Simulation summary

1. the reaction Ru(PhEt)(chd)* + O* → Ru(cyclo[CH2CHCHCHCHCH])(PhEt)* + OH* on Ru(10-15) precovered with 5.9 O per nm², 1.69 nm² cell, PhEt: ethylbenzene, chd: 1,3-cyclohexadiene: optB88-vdW//rev-vdW-DF2 (remark: the same calculation in rev-vdW-DF2 missed its lab check on clean surfaces' barriers; a bond is so stretched that an adsorbate may be little more than its pieces; the layer rearranges into a higher form than its reference, and a lower one may exist; the barrier may be far too high, as the path may not begin at the reactant's lowest pose; the search may have missed a lower arrangement of the layer; a lower path, on which other bonds change too, may exist; only an estimate, as no saddle converged) activation barrier from the separately adsorbed reactants 1.36 eV
2. reaction Rh(MeCp)(chd)* + O* → Rh(chd)* + cyclo[C(CH3)(O)CHCHCHCH]* on Rh(111) precovered with 7.6 O per nm², 1.57 nm² cell, chd: 1,3-cyclohexadiene: optB88-vdW//rev-vdW-DF2 (remark: the same calculation in rev-vdW-DF2 missed its lab check on clean surfaces' barriers; includes a transfer of charge that depends on the cell, and is probably overstated; the layer has a lower arrangement that the search missed; the barrier may be too high, as the path starts above the reactants' lowest state; the layer rearranges into a higher form than its reference, and a lower one may exist; the search may have missed a lower arrangement of the layer; the path may rise further; only an estimate, as no saddle converged) activation barrier from the separately adsorbed reactants 1.98 eV
3. elementary step CpZrCl3* + AlI2* → CpZrCl2* + AlClI2* on ZrAl3(110) (D0_23, Al-terminated): r2SCAN+rVV10//rev-vdW-DF2 (remark: the same calculation in rev-vdW-DF2 missed its lab check) activation barrier from the separately adsorbed reactants 0.26 eV
4. reaction Si2H6* + F* → SiH3SiH2* + HF* on Si-terminated MnP-type RhSi(011) (axes b < a < c) precovered with 10.1 F per nm², 1.58 nm² cell: r2SCAN+rVV10//rev-vdW-DF2 (remark: the same calculation in rev-vdW-DF2 missed its lab check on clean surfaces' barriers; the surface itself rearranges; an adsorbed state may be short-lived; the layer has a lower arrangement that the search missed; the barrier may be too high, as the path starts above the reactants' lowest state; the layer rearranges into a lower form than its reference; may include a further rebuilding of the surface; a lower path, on which other bonds change too, may exist) activation barrier from the separately adsorbed reactants 3.18 eV
5. H2O* + O* → 2 OH* on the Al/Ru-terminated RuAl(110) surface: rev-vdW-DF2 (remark: this method missed its lab check) activation barrier from the separately adsorbed reactants 0.30 eV
6. CH3CH2OH* + Br* → CH3CH2O* + HBr* on Mo(110) (5.3 Br/nm² precoverage), 1.12 nm² cell: optB88-vdW//rev-vdW-DF2 (remark: the same calculation in rev-vdW-DF2 missed its lab check on clean surfaces' barriers; the layer rearranges into a higher form than its reference, and a lower one may exist) activation barrier from the separately adsorbed reactants 1.08 eV, reverse activation barrier from the separately adsorbed products 0.27 eV, energy of the transition state less that on the clean surface, both relative to the gas 0.54 eV
7. elementary step AlH(CH3)2(ads) + CuCl(ads) → AlH(CH3)2Cl(ads) + Cu(ads) on θ-CuAl2(101) (Al/Cu termination): rev-vdW-DF2 (remark: this method missed its lab check; further bonds break past the saddle) activation barrier from the separately adsorbed reactants 0.18 eV
8. reaction Hf(MeCp)2N* + H* → Hf(MeCp)N* + MeCpH* on Hf/N-terminated HfN(100), MeCpH: 1-methylcyclopentadiene: optB88-vdW//rev-vdW-DF2 (remark: the same calculation in rev-vdW-DF2 missed its lab check; an adsorbate's ring lies on the surface, and has nearly left its metal; the saddle is only one stage's, and another may be higher; the barrier may be far too high, as the path may not begin at the reactant's lowest pose; DFT didn't follow the whole path) activation barrier from the separately adsorbed reactants 1.82 eV